Computed values

[rev-vdW-DF2] β-Si3N4(0001) with 6.0 NH2 and 6.0 NH per nm², band of the antisymmetric N-H stretch of weakly hydrogen-bonded NH2 bonded to Hf and Si (the higher in wavenumber of 2 such; one mode per cell) at the reacting site after the step N-H* + N-Hf(NH2)3* → (N)2Hf(NH2)2* + NH3 (earlier: HfCl4 binds at N-H and loses Cl as HCl, then NH3 replaces the grafted group's Cl with NH2, releasing HCl (three times)), 1.5 nm² cell (remark: such values missed their lab check in r2SCAN+rVV10; the product may have lower forms): harmonic wavenumber = 3441 cm-1
[PBEsol at r2SCAN's lattice] sphalerite-type CdTe, Na substitutional on Cd neighboring a Cl substitutional on Te (NaCd–ClTe), charge 0, C3v symmetry, local vibrational mode: the 2nd highest of 2, 2-fold degenerate (remark: the cell may be too small; may lie within the host's longitudinal optical band): harmonic wavenumber (64-site cell, one k-point) = 152 cm-1
[PBEsol] (0001)-oriented α-Al2O3 with a bare surface, band of the antisymmetric N-C stretch of CH3 bonded to N (one mode per cell) at the reacting site after the step SiMe3(NMe2) → SiMe3* + NMe2*, supercell cross-section 1.4 nm² (remark: such values missed their lab check in r2SCAN+rVV10; other bonds also changed, which the equation doesn't show; the product may have lower forms): harmonic wavenumber = 1185 cm-1
[r2SCAN+rVV10] pristine Ir(111) slab, band of the wag of CH2 bonded to C and Ir (one mode per cell) at the reacting site after the step Pt(MeCp)Me3 → C9H15Pt* + H* (Pt(MeCp)Me3 dissociates at a C-H bond of the ring's methyl), supercell cross-section 1.0 nm² (remark: such values missed their lab check in r2SCAN+rVV10; the product may have lower forms): harmonic wavenumber = 1009 cm-1, harmonic wavenumber with D in place of H = 793 cm-1
[r2SCAN+rVV10] bare amorphous InGaZnO4, band of the umbrella of CH3 bonded to two Zn (mixed with the umbrella of CH3 bonded to Ga; one mode per cell) at the reacting site after the step AlMe2* → AlMe* + Me* (earlier: AlMe3 monomer dissociates at its bond to Me), 1.2 nm² cell (remark: such values missed their lab check in r2SCAN+rVV10; one small patch, and a learned potential made the glass; the product may have lower forms): harmonic wavenumber = 1222 cm-1, harmonic wavenumber with D in place of H = 921 cm-1
[HSE06-D3(BJ)] OH-terminated amorphous SiO2 (4.1 OH nm⁻²), band of the Si-O stretch of O bonded to Hf and Si (mixed with the symmetric Hf-O stretch of O bonded to Hf and Si; motion of the slab's own bonds; the higher in wavenumber of 2 such; one mode per cell) at the reacting site before the step (O)2HfCl2* + H2O → (O)2HfCl(OH)* + HCl (earlier: HfCl4 binds at O-H and loses Cl as HCl, then the grafted group loses Cl as HCl to another O-H), supercell cross-section 1.5 nm² (remark: such values missed their lab check in r2SCAN+rVV10; one small patch, and a learned potential made the glass): harmonic wavenumber = 1130 cm-1
[r2SCAN+rVV10] clean MgO(100), gain peak (mostly the antisymmetric C-H stretch of CH3 bonded to Si) in the infrared difference spectrum (after less before, reacting groups only, field normal to the surface, 20 cm-1 line width) of the step SiMe3(NMe2) → SiMe3* + NMe2*, supercell cross-section 1.4 nm² (remark: such values missed their lab check in r2SCAN+rVV10; the product may have lower forms): harmonic wavenumber = 3097 cm-1
[rev-vdW-DF2] zinc-blende ZnS(110), with one H2S for each top Zn, a third of them split into SH and H, band of the rock of SH2 bonded to Zn (mixed with the wag of SH2 bonded to Zn; the higher in wavenumber of 2 such; one mode per cell) at the reacting site after the step S-H* + MoO2Cl2 → S-MoO2Cl* + HCl, 1.2 nm² cell (remark: the product may have lower forms): harmonic wavenumber = 630 cm-1
[RPBE at r2SCAN's lattice] monoclinic HfO2 [P21/c], Ti on Hf's site next to interstitial H, charge 0, C1 symmetry, local vibrational mode: the 2nd highest of 3, a bend or wag of H across its bond to O: harmonic wavenumber = 914 cm-1
[PBEsol] pristine Rh(111) slab, band of the skeletal bend at CH bonded to two C and Rh (the 2nd highest in wavenumber of 3 such; 2 modes per cell) at the reacting site after the step RuCp2 → Ru(C5H5)* + C5H5*, supercell cross-section 1.0 nm² (remark: such values missed their lab check in r2SCAN+rVV10; the product may have lower forms): harmonic wavenumber (intensity-weighted mean) = 592 cm-1
[PBEsol at r2SCAN's lattice] B4 ZnO, Zn vacancy neighboring a S substitutional on O (VZn–SO), charge 0, Cs symmetry, local vibrational mode: the highest of 4 found about its light atoms, mainly a stretch of O-S (remark: its lab check passed, but had no case like this; may lie within the host's longitudinal optical band): harmonic wavenumber = 581 cm-1
[HSE06] 2H-WSe2 [P63/mmc], N substitutional on Se neighboring a N substitutional on Se (NSe–NSe), 2H polytype, at the measured lattice, charge 0, Cs symmetry, local vibrational mode: the highest of 8, shared by the defect's N and N: harmonic wavenumber = 617 cm-1